First-principles data

- KBa<sub>2</sub>Cu<sub>3</sub>As<sub>3</sub> in P-62m: r²SCAN+rVV10 volume 24.3 Å³ per atom